Computed values

Crystal, Space group, System, Method, Vacuum work function [eV]
Nb3CN2, P21, "(010) surface, 15.6 Å film", r2SCAN, 3.48